First-principles data

A (110) thin film of zirconium monosulfide (thickness ~8 Å, Te replacing the outermost S atoms) was studied in PW91, where its theoretical VBM–CBM gap equals 0.00 eV.